Formula, Space group, System, Theory, Remark, Result
Hf3Rh2In3, P-62m, "Ir substituting for Rh, 1 in 6", DFT-PBEsol, -, substitution energy -0.12 eV
CaAu2Si2, I4/mmm, "(100)-oriented surface, slab thickness = 6.5 Å", r²SCAN+SOC, doubtful: it includes the strain energy of another functional's geometry, surface formation energy 1.00 J m⁻²